Simulation summary

compound & symmetry & method & remark & result \\
\hline
Ni3Ge4 & No. 12 & DFT-r2SCAN & - & Ni 3d partial density of states at the Fermi level per eV per Ni atom 0.44; Ge 4s partial density of states at the Fermi level per eV per Ge atom 0.048; Ge 4p partial density of states at the Fermi level per eV per Ge atom 0.30 \\
Cs2PaUSe4 & P2/m & r²SCAN+rVV10 & - & highest spin moment in any atom-centred sphere 2.65 μB \\
SnGe2Te4 & No. 12 & DFT-HSE06 & - & computed electronic band gap 0.00 eV \\
Ir3Sr2Ge5 & No. 72 & DFT-r2SCAN & - & plasma frequency 2.78 eV; root-mean-square Fermi velocity 3.93 ×10⁵ m/s; ρ0λ product 26.7 ×10⁻¹⁶ Ω m²; lowest plasma frequency ωp 2.72 eV; ωp,max 2.84 eV; resistivity scaling figure of merit ρλ for the best axis 24.9 ×10⁻¹⁶ Ω m² \\
CoLa2PN & No. 11 & DFT-r2SCAN & - & cell volume per atom 19.6 A^3/atom \\
ScMgZr2 & P4mm & DFT-r2SCAN & metallic, and in good metals electrons carry most of the heat & electronic thermal conductivity from the Wiedemann–Franz law at 300 K 6.7 W/(m K); bulk modulus divided by modulus of rigidity 2.30; longitudinal sound velocity 4.85 km s⁻¹; shear wave velocity 2.54 km s⁻¹; mean acoustic wave velocity 2.85 km s⁻¹; Debye temperature 296 K; minimum lattice thermal conductivity 0.68 W/(m K) \\
CrCaBaF7 & No. 13 & DFT-HSE06 & - & computed minimum vertical gap between the valence and conduction bands 5.94 eV \\
ErGdRb2S4 & No. 164 & r²SCAN+rVV10 & - & net moment μ_net not counting the erbium 4f electrons 0.00 μB per formula unit \\
Hf2ZnP & P21/m & DFT-r2SCAN & - & average net Bader charge per Hf atom 1.39 e; average net Bader charge per Zn atom -1.00 e; average net Bader charge per P atom -1.78 e \\
Al16Pt9Ca2 & No. 71 & DFT-r2SCAN & - & average net Bader charge per Ca atom 1.43 e; average net Bader charge per Pt atom -3.70 e; average net Bader charge per Al atom 1.90 e \\
Zn2HfCl8 & C2/m & r²SCAN+rVV10 & - & E_above_hull 50 meV/atom; atomization energy per atom 3.58 eV per atom; volumetric mass density 3.43 g/cm³; formation energy per atom including spin-orbit coupling -1.711 eV per atom \\
Pd4Mg3Ca2 & No. 64 & DFT-r2SCAN & - & DOS(EF) 0.33 per eV per atom \\
HfAgZn4 & P4/mmm & DFT-r2SCAN & - & computed electronic band gap 0.00 eV \\
NiK2Cl4 & No. 139 & r²SCAN+U+rVV10 & - & first-neighbor distance r(Ni–Cl) 2.39 Å; first-neighbor distance r(K–Cl) 3.08 Å \\
KCO & No. 139 & DFT-r2SCAN & - & E_above_hull 357 meV/atom; atomization energy per atom 4.70 eV per atom; volumetric mass density 2.30 g/cm³ \\
Cs4Sc6CCl13 & I41/amd & r²SCAN+rVV10 & - & first-neighbor distance r(Sc–C) 2.24 Å; first-neighbor distance r(Sc–Cl) 2.57 Å; first-neighbor distance r(Cs–Cl) 3.38 Å \\